{"compound": "NaCoF3", "space_group": "R3c", "method": "r2SCAN+U", "largest local moment [Bohr magnetons]": 2.63, "μ0M [T]": 0.00, "energy gain of the FM state over the most stable alternative spin configuration [meV per magnetic atom]": -28, "measured": "NaCoF3 (Pnma): ordered moment = 3.4 μB (for Co, 4.2 K)"}
{"compound": "MgMn4BeAs4", "space_group": "P222", "method": "r2SCAN meta-GGA", "largest local moment [Bohr magnetons]": 4.11, "μ0M [T]": 0.00, "energy gain of the FM state over the most stable alternative spin configuration [meV per magnetic atom]": -422}
{"compound": "Co3Rh4Cd", "space_group": "P4/mmm", "method": "r2SCAN meta-GGA", "largest local moment [Bohr magnetons]": 2.43, "μ0M [T]": 1.11, "magnitude of the spin polarization at the Fermi level [%]": 72, "energy gain of the FM state over the most stable alternative spin configuration [meV per magnetic atom]": 213}
{"compound": "Nb₅Co₉Ga₃Ge₂", "space_group": "I4̄m2", "method": "r2SCAN meta-GGA", "largest local moment [Bohr magnetons]": 1.42, "μ0M [T]": 0.41, "magnitude of the spin polarization at the Fermi level [%]": 100, "energy gain of the FM state over the most stable alternative spin configuration [meV per magnetic atom]": 39}
{"compound": "Ni₃Pt₄O₈", "space_group": "P1̄", "method": "r2SCAN+U", "remark": "the magnetic order is undecided", "largest local moment [Bohr magnetons]": 1.67, "μ0M [T]": 0.27, "magnitude of the spin polarization at the Fermi level [%]": 36, "energy gain of the FM state over the most stable alternative spin configuration [meV per magnetic atom]": 3}
{"compound": "Ac₂NiMnO₆", "space_group": "I4/mmm", "method": "r2SCAN+U", "largest local moment [Bohr magnetons]": 2.71, "μ0M [T]": 0.00, "energy gain of the FM state over the most stable alternative spin configuration [meV per magnetic atom]": -12}
{"compound": "V₃Al", "space_group": "P4/mmm", "method": "r2SCAN meta-GGA", "largest local moment [Bohr magnetons]": 1.86, "μ0M [T]": 0.00, "magnitude of the spin polarization at the Fermi level [%]": 0.0, "energy gain of the FM state over the most stable alternative spin configuration [meV per magnetic atom]": -179}
{"compound": "PuNi3-type GdFe₃", "space_group": "R3̄m", "method": "DFT (PBE)", "largest local moment [Bohr magnetons]": 7.27, "μ0M [T]": 0.23, "magnitude of the spin polarization at the Fermi level [%]": 17, "energy gain of the FM state over the most stable alternative spin configuration [meV per magnetic atom]": -78, "measured": "saturation moment per atom = 0.4 μB (PuNi3 type)"}
{"compound": "Rb2NiP2", "space_group": "Cmcm", "method": "r2SCAN meta-GGA", "largest local moment [Bohr magnetons]": 0.15, "μ0M [T]": 0.05, "magnitude of the spin polarization at the Fermi level [%]": 46}
{"compound": "LiMnRhGa", "space_group": "F4̄3m", "method": "r2SCAN meta-GGA", "largest local moment [Bohr magnetons]": 3.86, "μ0M [T]": 0.00, "magnitude of the spin polarization at the Fermi level [%]": 0.0, "energy gain of the FM state over the most stable alternative spin configuration [meV per magnetic atom]": -151}
{"compound": "L21 Ni₂FeGa", "method": "DFT (PBE)", "largest local moment [Bohr magnetons]": 2.81, "μ0M [T]": 0.82, "magnitude of the spin polarization at the Fermi level [%]": 53, "energy gain of the FM state over the most stable alternative spin configuration [meV per magnetic atom]": 45, "measured": "Ni2FeGa (orthorhombic martensite): saturation moment per atom = 0.792 μB (5 K)"}
{"compound": "chromium(III) fluoride", "space_group": "Fd3̄m", "method": "r2SCAN+U", "largest local moment [Bohr magnetons]": 2.40, "μ0M [T]": 0.00, "energy gain of the FM state over the most stable alternative spin configuration [meV per magnetic atom]": -8, "measured": "CrF3 (R-3c): ordered moment = 3 μB (for Cr, 4.2 K)"}
{"compound": "Li₂Co₂(PO₄)(P₂O₇)", "space_group": "P1", "method": "r2SCAN+U", "largest local moment [Bohr magnetons]": 3.04, "μ0M [T]": 0.00, "energy gain of the FM state over the most stable alternative spin configuration [meV per magnetic atom]": -5}
{"compound": "MnFeGaS₄", "space_group": "I4̄", "method": "r2SCAN meta-GGA", "largest local moment [Bohr magnetons]": 3.98, "μ0M [T]": 0.00, "energy gain of the FM state over the most stable alternative spin configuration [meV per magnetic atom]": -275}
{"compound": "RbNi₂F₆", "space_group": "Fd3̄m", "method": "r2SCAN+U", "largest local moment [Bohr magnetons]": 1.45, "μ0M [T]": 0.27, "magnitude of the spin polarization at the Fermi level [%]": 100, "energy gain of the FM state over the most stable alternative spin configuration [meV per magnetic atom]": 42}
{"compound": "EuDyCuS₃", "space_group": "Pnma", "method": "r2SCAN meta-GGA", "remark": "4f moments left out; the magnetic order is undecided", "largest local moment [Bohr magnetons]": 6.81, "μ0M [T]": 0.64, "magnitude of the spin polarization at the Fermi level [%]": 78, "energy gain of the FM state over the most stable alternative spin configuration [meV per magnetic atom]": 0.0}
{"compound": "tephroite (manganese orthosilicate)", "method": "HSE06 hybrid DFT", "largest local moment [Bohr magnetons]": 4.26, "μ0M [T]": 0.00, "energy gain of the FM state over the most stable alternative spin configuration [meV per magnetic atom]": -27, "measured": "ordered moment = 2.56 μB (tephroite, single crystal, for Mn, 20 K, M1 site, antiferromagnetic component, in applied magnetic field, polarized neutron diffraction)"}
{"compound": "TlCuMnS₂", "space_group": "I4̄m2", "method": "r2SCAN meta-GGA", "largest local moment [Bohr magnetons]": 3.92, "μ0M [T]": 0.00, "energy gain of the FM state over the most stable alternative spin configuration [meV per magnetic atom]": -177}
{"compound": "Gd2FeI2", "space_group": "R-3m", "method": "r2SCAN+rVV10", "remark": "the magnetic order is undecided", "largest local moment [Bohr magnetons]": 7.35, "μ0M [T]": 0.00, "magnitude of the spin polarization at the Fermi level [%]": 0.0, "energy gain of the FM state over the most stable alternative spin configuration [meV per magnetic atom]": -225}
{"compound": "KFe₂S₃", "space_group": "Cmcm", "method": "r2SCAN meta-GGA", "largest local moment [Bohr magnetons]": 3.54, "μ0M [T]": 0.70}
{"compound": "Li₃Ni₃CoO₈", "space_group": "R3̄m", "method": "r2SCAN meta-GGA", "largest local moment [Bohr magnetons]": 0.67, "μ0M [T]": 0.18, "magnitude of the spin polarization at the Fermi level [%]": 100, "energy gain of the FM state over the most stable alternative spin configuration [meV per magnetic atom]": 12}
{"compound": "Cr2Ga3", "space_group": "P4/m", "method": "r2SCAN meta-GGA", "largest local moment [Bohr magnetons]": 3.10, "μ0M [T]": 0.00, "magnitude of the spin polarization at the Fermi level [%]": 0.0, "energy gain of the FM state over the most stable alternative spin configuration [meV per magnetic atom]": -67.4}
{"compound": "vanadium diiodide", "space_group": "Fd3̄m", "method": "r2SCAN+U+rVV10", "largest local moment [Bohr magnetons]": 2.71, "μ0M [T]": 0.00, "energy gain of the FM state over the most stable alternative spin configuration [meV per magnetic atom]": -1}
{"compound": "LaMn2SiN", "space_group": "Cmcm", "method": "r2SCAN meta-GGA", "largest local moment [Bohr magnetons]": 2.96, "μ0M [T]": 0.00, "energy gain of the FM state over the most stable alternative spin configuration [meV per magnetic atom]": -189}